| compound | symmetry | case | functional | result | experimental value |
|---|---|---|---|---|---|
| rock-salt InN | Fm-3m | neutral point defect V_In, 32-atom cell, N-rich | r2SCAN | E_f 4.58 eV | - |
| Mg2Si2As3P | C2 | - | PBEsol | mass density 3.310 g/cc; average nearest-neighbor distance ⟨d_NN⟩ 2.365 Å; a 11.93 Å; b 5.903 Å; cell parameter along the c axis 5.860 Å; β angle of the conventional unit cell 118.8 ° | - |
| hexagonal MgCsCl3(11-20) surface | - | 11.2 Å film | PBEsol | EA 1.73 eV | - |
| Al4CuRu | I422 | neutral point defect C_i, 24-atom cell | PBE | density of states within about 0.4 eV of the Fermi energy 0.411 states/eV per atom | - |
| nitratine (NaNO3) | R-3c | point defect Si_N, 1 in 6 | r2SCAN | a 5.138 Å; cell parameter along the c axis 16.48 Å; mean distance between the dopant and its 3 nearest neighbours 1.560 Å; atomic volume change ΔΩ/Ω_0 3.191 % | - |
| Zr2Hf3N5 | C2/m | neutral point defect V_N (site 3 of 3), 30-atom cell | PBEsol | density of states within about 0.4 eV of the Fermi energy 0.327 states/eV per atom | - |
| GaInSe2 | P-3m1 | two-dimensional structure, 1 layer | HSE06 | calculated energy gap 2.51 eV | - |
| Hg2CdTe3 | P3m1 | point defect Sb_Te (next to 1 Cd and 3 Hg), 1 in 12 | PBE | calculated highest occupied to lowest unoccupied eigenvalue gap 0.000 eV | - |
| 2H-SnS2 | P-3m1 | - | LDA | calculated energy gap 1.23 eV | band gap = 2.1 eV (n-type) |
| Ir7Sc4Si6 | Im-3m | neutral point defect V_Sc, 34-atom cell | r2SCAN | density of states within about 0.4 eV of the Fermi energy 0.448 states/eV per atom | - |
| Cd3Hg5Zn2Te10 | P1 | - | LDA | calculated energy gap 0.00 eV | - |
| NbCs2SbO6 | Fm-3m | - | r2SCAN | arithmetic mean of the Voigt and Reuss shear moduli 121.0 GPa; Hill-averaged Young's modulus 292.1 GPa; VRH Poisson's ratio 0.207; polycrystalline longitudinal elastic wave velocity v_l 6.912 km/s; S-wave velocity of the polycrystalline material 4.201 km/s; Debye temperature Θ_D from the average sound velocity 573.8 K | - |